Simulation summary

Calculations on positive charge carriers (holes) in F₆Rb₂Ti [P6₃mc, #186] with HSE06 + SOC (remark: The holes are so heavy that they may hop rather than move in bands, which the calculation assumes) yield a largest ratio of power factor to scattering time at room temperature of 6.2 ×10¹⁰ W/(m K² s), a largest ratio of power factor to scattering time at 600 K of 6.2 ×10¹⁰ W/(m K² s) and a largest ratio of power factor to scattering time at 900 K of 5.7 ×10¹⁰ W/(m K² s).
With r2SCAN+rVV10, we obtain for BaLaAuSe3 [P21/m] a magnitude of the La quadrupole coupling constant of 14.2 MHz, a frequency of the uppermost La NQR line of 2.79 MHz, an electric field gradient (EFG) Vzz at gold nuclei of 10.8 ×10²¹ V/m², an asymmetry parameter η of the Au EFG tensor of 0.20, a magnitude of the Au quadrupole coupling constant of 143 MHz and a frequency of the uppermost Au NQR line of 72.1 MHz.
With r2SCAN + SOC, we obtain for GaMn₂Ti [P4/mmm, #123] a mL(Mn) with spins along the c direction of 0.012 Bohr magnetons, a mL(Ti) with spins along the c direction of -0.014 Bohr magnetons, an orbital moment per Mn atom (M ∥ a) of 0.014 Bohr magnetons and an orbital moment per Ti atom (M ∥ a) of -0.015 Bohr magnetons.
Calculations on BCa₃N₃ [P4/mmm, #123] with DFT (r2SCAN) yield an effective mass of the hole polaron of 1.6 m_0.
Calculations on Zr3Fe8Al [R3m] with r2SCAN + SOC yield a mL(Al) with spins along the c direction of -0.003 Bohr magnetons and an orbital moment per Al atom (M ∥ a) of -0.003 Bohr magnetons.
With DFT (r2SCAN), we obtain for ABW-type AlCsO₄Si (300 K) a four-phonon scattering as a percentage of all scattering of heat-carrying phonons of 7 and a percentage contribution of tunneling to thermal conductivity of 23.
Calculations on Ag₂IrMg₃ [Cmmm, #65] with DFT (r2SCAN) yield an electric field gradient (EFG) Vzz at iridium nuclei of 4.59 ×10²¹ V/m², an asymmetry parameter η of the Ir EFG tensor of 0.20, a magnitude of the Ir quadrupole coupling constant of 90.6 MHz and a frequency of the uppermost Ir NQR line of 45.6 MHz.
With r2SCAN with HSE06 band edges, we obtain for Sn_Bi in Bi₅NO₁₀ [P2₁/c, #14] (4e (0.3, 0.56, 0.41), μi from equilibrium with the host's decomposition phases) an E_form at the VBM (q = +1) of 0.76 eV.
Calculations on a TaN(112̄0) (P6̄2m)/cubic GeTe(100) junction with r2SCAN+rVV10 yield an interface dipole potential of 0.43 eV.
Calculations on Sr2AuGa3Ge4 [P-4m2] with DFT (r2SCAN) yield an electric field gradient (EFG) Vzz at gold nuclei of -7.45 ×10²¹ V/m² and an asymmetry parameter η of the Au EFG tensor of 0.00.
With r2SCAN+rVV10 with HSE06 band edges, we obtain for cubic Ca₃BiN(110) on orthorhombic PbZrO₃(100) (remark: this method missed its lab check) a conduction-band edge of Ca₃BiN above that of PbZrO₃ of -0.02 eV.
Calculations on NbSnV₂ [P4/mmm, #123] with r2SCAN + SOC yield a magnetocrystalline anisotropy K of -0.12 MJ/m³ and a MCA energy of -0.026 meV per magnetic atom.